When a junction of two Si-terminated CaF2-type NiSi₂(111) electrodes separated by a layer of N with an areal density of 8 atoms nm⁻² (listed from the bottom up, close-packed rows parallel, the two leads twinned) is calculated with r2SCAN meta-GGA (remark: an idealized interface; a lower structure may exist), the mean Bader charge of the interlayer's N atoms is -2.37 e, the nearest-neighbor N-Si distance (shortest) is 1.71 Å and the nearest-neighbor N-Ni distance (shortest) is 2.74 Å.
When the reaction C₂H₄* + O* → CH₂CH* + OH* on the Ru(10-15) surface is calculated with rev-vdW-DF2 (remark: this method missed its lab check), the Ea relative to separately adsorbed reactants is 1.68 eV.
We ran ωB97X-D3(BJ) on gaseous Si(O)HBr⁺ (doublet, cation of: bromohydridooxosilicon) (remark: the ion is at best metastable) and found that its harmonic vibrational wavenumber (mode 1 of 6, in increasing order) is 181 cm^-1, its harmonic vibrational wavenumber (mode 2 of 6, in increasing order) is 523 cm^-1, its harmonic vibrational wavenumber (mode 3 of 6, in increasing order) is 530 cm^-1, its harmonic vibrational wavenumber (mode 4 of 6, in increasing order) is 716 cm^-1, its harmonic vibrational wavenumber (mode 5 of 6, in increasing order) is 990 cm^-1 and its harmonic vibrational wavenumber (mode 6 of 6, in increasing order) is 2347 cm^-1.
When polar orthorhombic (Pca21) ZrO2 with Zn on 9.38% of the cation sites and compensating vacancies on 4.69% of the O sites (stress-free, one quasi-random Zr29Zn3O61 cell) is calculated with GGA-PBEsol, the mean static k value at fixed strain is 25.8, the low-frequency dielectric constant along [100], the long axis, at constant strain is 23.0, the constant-strain static dielectric constant, b-axis component is 26.4 and the static k value along the polar c axis at fixed strain is 27.9.